{"compound": "the first intermediate in the aqueous cleavage of the Si-Ge bond of Si(GeH3)(OH)2-GeH3 (a cluster model of SiGe) by HF2⁻", "system": "no further explicit waters, etchant at 1 mol/L, associative path; at this point: adduct", "method": "ωB97M-V/SMD//B3LYP-D4", "Wiberg bond order (WBO) of the silicon–germanium bond to the leaving group": 0.88, "IAO net charge q(Si) of the central atom [e]": 1.24, "IAO charge q(Ge) of the leaving atom [e]": 0.12, "Si-F WBO (newly formed bond)": 0.42}
{"compound": "amorphous In-Zn oxide (In:Zn = 1:1)", "system": "Zn atom (bonded to 4 O; 3.50 Å from the defect) at an O vacancy holding two H (charge 0; as two H on metals; the missing O was bonded to 2 In and 1 Zn; nearest metals Zn at 1.9 Å, In at 2.0 Å, In at 2.1 Å, In at 3.1 Å and In at 3.4 Å)", "method": "DFT (r2SCAN)", "remark": "such values missed their lab check; a learned potential made the glass; includes a lasting rearrangement of the glass", "C_Q(⁶⁷Zn) [MHz]": -26.5, "quadrupolar asymmetry parameter ηQ": 0.62}
{"compound": "free pair of neutral krypton and platinum atoms", "system": "lowest of the calculated electronic states", "method": "scalar-relativistic r2SCAN", "excitation energy from the lowest to the next electron configuration found at 0.35 Å [eV]": 0.02, "excitation energy from the lowest to the next electron configuration found at 0.4 Å [eV]": 0.12, "excitation energy from the lowest to the next electron configuration found at 0.6 Å [eV]": 0.74, "excitation energy from the lowest to the next electron configuration found at 0.7 Å [eV]": 0.88, "excitation energy from the lowest to the next electron configuration found at 2.2 Å [eV]": 0.90, "excitation energy from the lowest to the next electron configuration found at 2.4 Å [eV]": 0.30}
{"compound": "bare bixbyite-type In2O3(111)", "system": "reaction In* + TiCl4(g) → [1 Ti in In's place, with 1 Cl adsorbed]* + InCl3(g) at a top In atom (originally bonded to 5 O), lateral cell area of 1.78 nm²", "method": "r2SCAN+rVV10", "remark": "not checked against measurements", "reaction energy ΔE of the surface conversion [eV]": -1.81}
{"compound": "bilayer of α-In2Se3-type Ga2Se3 (fourfold side down) with its upper layer shifted 7/12 of the cell's long diagonal from AbBcA AbBcA stacking", "system": "sites lettered from the bottom, anions in capitals, AbBcA BcCaB is at 1/3", "method": "r2SCAN+rVV10", "remark": "not checked against measurements", "energy relative to AbBcA BcCaB stacking [meV per unit cell]": 11.07, "perpendicular distance between facing atomic planes of neighbouring layers [Å]": 3.339, "out-of-plane potential difference (top minus bottom, in vacuum) [mV]": -2494.6}
{"compound": "gas-phase dissociative electron attachment e⁻ + TiCpH → TiCp + H⁻", "method": "CCSD(T)//ωB97X-D3(BJ)", "remark": "not checked against measurements; a ground state's spin is unsure", "thermodynamic energy threshold E_thr at 0 K [eV]": 2.48}
{"compound": "CH4 adsorbed on Al/Ni-terminated NiAl(110) precovered with 12.8 Al per nm²", "system": "0.94 nm² cell", "method": "rev-vdW-DF2", "C–H bond distance in the adsorbate [Å]": 1.10}
{"compound": "c-BP", "system": "point defect Ti_B, atoms exchanged with reservoirs of the pure elements", "method": "hybrid DFT (HSE06)", "remark": "a hybrid suits this metal reservoir poorly; not checked against measurements", "energy of defect formation with the Fermi level at the gap centre [eV]": 3.76, "equilibrium charge state for a mid-gap Fermi level [e]": 1, "E_form at the VBM (q = +1) [eV]": 2.78, "E_form at the VBM (q = 0) [eV]": 3.96}
{"compound": "adsorbed SiClOH on Si-terminated tetragonal WSi2(112)", "method": "rev-vdW-DF2", "remark": "this method missed its lab check", "formation energy (gas-phase reference states: H2O, SiH4, HCl, H2) [eV]": -2.34}
{"compound": "regular-density glassy SiO2 (structure created by bond switching)", "system": "one NH3 molecule, deepest energy well in a single cell, centered 2.36 Å from the closest atom of the undisturbed matrix, with a closest contact of 2.00 Å between N and Si", "method": "rev-vdW-DF2 on r2SCAN+rVV10 geometries", "remark": "not checked against measurements; the glass is a bond-switching model", "binding energy of the dissolved species in the host (free gas as zero, negative if bound) [eV]": -0.73}
{"compound": "amorphous In-Ga oxide (In:Ga = 1:1)", "system": "O atom (neighbours Ga at 2.10 Å (which has 4 O), In at 2.13 Å (6 O), In at 2.28 Å (5 O), In at 2.29 Å (7 O); 3.08 Å from the defect) at an O vacancy (charge +1; the missing O was bonded to 1 In and 2 Ga; nearest metals Ga at 1.7 Å, Ga at 1.7 Å, In at 2.6 Å, In at 3.6 Å and In at 3.9 Å)", "method": "DFT (r2SCAN)", "remark": "a learned potential made the glass; this form is never the stable one in HSE06", "s-orbital spin population in the atom's PAW sphere [electrons]": 0.005, "p-electron spin moment of the atom within its PAW sphere [electrons]": 0.053}
{"compound": "gas-phase ion-pair formation e⁻ + AlH2Me → AlH2⁺ + CH3⁻ + e⁻", "method": "ωB97M-V//ωB97X-D3(BJ)", "remark": "not checked against measurements", "thermodynamic energy threshold E_thr at 0 K [eV]": 10.50}
{"compound": "gas-phase reaction CoF2 + NH3 → CoF(NH2) + HF", "method": "CCSD(T)//PBE0-D3(BJ)", "remark": "not checked against measurements; the program warned about an electronic state", "molar enthalpy of reaction, Δ_rH_m, at 298 K [kJ mol⁻¹]": 50.0}
{"compound": "ZnInGaO4", "space_group": "R3m", "system": "vacant In lattice site, modeled as ordered, 1 x 10^20 defects per cm^3 of charge -3, ignoring phonon scattering by free carriers, mean over all directions", "method": "HSE06 (partly with r2SCAN force constants) + T-matrix and Boltzmann transport", "remark": "the same calculation in r2SCAN missed its lab check on dopants that give free carriers; the defect's scattering is probably a little low; the real, disordered material conducts heat much less well; a lower structure may have been missed; this charge state may not be the stable one", "lattice thermal conductivity κL at 200 K [W/m-K]": 25.5, "lattice thermal conductivity κL at 400 K [W/m-K]": 13.2, "lattice thermal conductivity κL at 600 K [W/m-K]": 9.02}
{"compound": "attack of two HF molecules in water that cleaves the Si–O bond of Si(OSiH3)2F-OSiH3 (a molecular model of SiO2)", "system": "associative mechanism, 3 additional explicit waters, preformed etchant complex at 1 mol/L", "method": "r2SCAN-D4/SMD//B3LYP-D4", "remark": "this method missed its lab check", "ΔG‡(25 °C, largest rise from reactants or any earlier minimum) [kJ mol⁻¹]": 57.3, "log10 of the per-bond transition state theory rate in s⁻¹ at 25 °C with 1 M preformed etchant complex": 2.8}
{"compound": "gaseous InMe(OEt)", "system": "name: ethoxo(methyl)indium", "method": "ωB97M-V without VV10//ωB97X-D3(BJ)", "μ [D]": 1.59}
{"compound": "amorphous HfO2 with 6.7 OH per nm²", "system": "reaction [C4H9O3P]H* + MoO2Cl2 → [C4H9O3P]MoOCl2(OH)* at a full inhibitor layer of butylphosphonic acid (bound by BuPO3H2 + OH* → PC4H10O3* + H2O; 3.3 per nm²), less one molecule per cell,, 1.19 nm² cell, gas at 10 Pa", "method": "transition-state theory on HSE06-D3(BJ)//r2SCAN+rVV10", "remark": "not checked against measurements; one patch of a glass that a learned potential made; the product can fall back, so it assumes a further step that takes 1 s; with estimated vibrations", "log10(net TOF / s⁻¹) at 250 °C, without competing reactions": -5.1, "log10(net TOF / s⁻¹) at 400 °C, without competing reactions": -7.0, "log10(net TOF / s⁻¹) at 550 °C, without competing reactions": -8.2}
{"compound": "Zn-doped polar orthorhombic ZrO2 (Pca2₁) with Zn on 3.12% of cation sites and charge-compensating vacancies on 1.56% of O sites", "system": "no applied stress, one SQS realization with cell contents Zr31ZnO63", "method": "hybrid DFT (HSE06)", "remark": "not checked against measurements", "calculated electronic band gap (counting any defect levels) [eV]": 5.11}
{"compound": "alpha-AlF3 (01-12), 5-fold coordinated site", "system": "reaction Al(hfac)* + 2 F* → Al vacancy + AlF2(hfac)(g) at a top Al atom (originally bonded to 5 F), lateral cell area of 1.92 nm²", "method": "ωB97M-V//r2SCAN+rVV10", "remark": "not checked against measurements", "ΔE_des of the etch product [eV]": 5.74}
{"compound": "the gas-phase dissociative ionization e⁻ + AsCl2(NHtBu) → AsCl(NHtBu) + Cl⁺ + 2 e⁻", "method": "ωB97M-V//ωB97X-D3(BJ)", "remark": "not checked against measurements", "thermodynamic energy threshold E_thr at 0 K [eV]": 16.32}
{"compound": "MoH(CO)3* → Mo(CO)3* + H* on Mo(110)", "method": "r2SCAN+rVV10//rev-vdW-DF2", "remark": "the same calculation in rev-vdW-DF2 missed its lab check", "barrier height from the adsorbed reactant to the transition state [eV]": 0.30}
{"compound": "gaseous CoF(CO)2", "system": "name: dicarbonylfluorocobalt", "method": "ωB97M-V//ωB97X-D3(BJ)", "remark": "not checked against measurements; the double hybrid and the other functionals disagree; spin-contaminated", "EA_v [eV]": 1.13}
{"compound": "N on Se's site beside N on Se's site in the same plane in free-standing monolayer 2H-WSe2", "method": "rev-vdW-DF2", "remark": "a lower bound, as the guest's own compounds aren't counted; not checked against measurements", "neutral defect formation energy (W-rich, N from N2 gas) [eV]": 0.30, "neutral defect formation energy (Se-rich, N from N2 gas) [eV]": 1.78}
{"compound": "amorphous Al2O3 with 7.2 OH per nm²", "system": "reaction [C2H3O2]* + WF6 → F* + [C2H3O2]WF5* at a full inhibitor layer of acetic acid (bound by AcOH + OH* → C2H3O2* + H2O; 5.4 per nm²), 1.11 nm² cell", "method": "optB88-vdW//r2SCAN+rVV10", "remark": "not checked against measurements; one patch of a glass that a learned potential made; other bonds change too; the reference layer relaxed to a lower form; the slab has a lower form", "ΔE, separated reactants → adsorbed products [eV]": 0.14}
{"compound": "Ni/Ni(2 ML)/Cu(100) (single adatom, pseudomorphic film)", "method": "transition-state theory on RPBE with PBEsol's prefactor", "remark": "not checked against measurements; the added element's arrangement is assumed; the prefactor is assumed, and may be tenfold off", "atomic exchange rate per path, adatom with surface atom, at 25 °C [s⁻¹]": 17, "atomic exchange rate per path, adatom with surface atom, at 100 °C [s⁻¹]": 3200, "atomic exchange rate per path, adatom with surface atom, at 250 °C [s⁻¹]": 1.2e+06, "atomic exchange rate per path, adatom with surface atom, at 400 °C [s⁻¹]": 3.4e+07}
{"compound": "adsorbate-free (111) surface of CoSi2 with Si/Co/Si as its top three atomic layers", "system": "surface Co atom (bonded to 7 Si, and to Hf of the adsorbate; 0.6 Å below the adsorbate-free surface's top heavy atom; one of 3 alike) beside reacted HfCl4 (split into Cl3Hf (on Co and Si) and Cl (on Co and Si)), at a coverage of 0.91/nm²", "method": "RPBE ΔSCF on r2SCAN+rVV10 geometries", "remark": "its lab check passed, but had no case like this; other products may be lower", "Co 2p3/2 chemical shift referenced to the substrate's own Co 2p3/2 line [eV]": -0.12}
{"compound": "ideal flat Si-terminated YSi(110) surface in the CrB-type phase, free of adsorbates", "system": "surface termination: first layer 0.60 Å above second layer ((Si)), primitive in-plane cell", "method": "DFT (r2SCAN)", "remark": "not checked against measurements", "fraction of electrons reflected into a different band": 0.04}
{"compound": "rutile-structured TiO2 with Ti-site co-substitution of 1 Zn and 2 Sb per 8-f.u. supercell", "system": "lowest-energy config. found, stress = 0, s.g. Imm2, ideal-rutile axes a ≤ b", "method": "DFT (PBEsol)", "remark": "the same calculation in PBEsol on the r2SCAN+rVV10 structure missed its lab check; its symmetry isn't settled; one mode may be slightly unstable", "ion-clamped dielectric constant in the a direction": 5.93, "electronic dielectric constant ε∞ along b": 5.93, "high-frequency dielectric constant along c": 6.64}
{"compound": "Al2O3/InP(001) stack (In-terminated substrate)", "system": "In atom (bonded to 3 O at 2.06 to 2.35 Å and 2 P at 2.57 to 2.73 Å; 0.3 Å into the InP from the interface) in a stack", "method": "r2SCAN ΔSCF on HSE06 geometries", "remark": "atoms' shifts narrowly missed their lab check; one small model of the interface", "In 3d XPS peak shift toward higher binding energy from the average position inside the InP [eV]": -0.05}
{"compound": "gaseous HfCl(NH2)", "system": "name: amidochlorohafnium", "method": "r2SCAN-D4//ωB97X-D3(BJ)", "remark": "the spin-orbit correction may lower a closed shell slightly too much", "singlet-to-triplet electronic energy change [eV]": 0.28}
{"compound": "Mo3Si film grown by thermal ALD from successive Mo(CO)6, SiH4 and H2 exposures, in that order, on Si-terminated Mo3Si(110)", "system": "doses: 10 Pa for 2 s then 100 Pa for 10 s then 100 Pa for 10 s, with 5 s purges", "method": "a mean-field microkinetic model on optB88-vdW//rev-vdW-DF2 (worse than guessing on published processes)", "remark": "this model missed its lab check; growth from the precursor alone may be false; the model has no sink for the precursor's carbon, so any that stays limits growth; no growth of Mo3Si; that may be false, as this functional puts deposition too far uphill", "net per-cycle Mo growth at 400 °C [atoms/nm²]": 0.044, "net per-cycle Si growth at 400 °C [atoms/nm²]": 0.089}
{"compound": "gaseous HfF4(thf)", "system": "name: tetrafluoro(tetrahydrofuran)hafnium", "method": "ωB97M-V//ωB97X-D3(BJ)", "remark": "not checked against measurements", "vertical ionisation energy (VIE) [eV]": 11.19, "ionization energy (adiabatic, cation in loosely held pieces) [eV]": 10.03}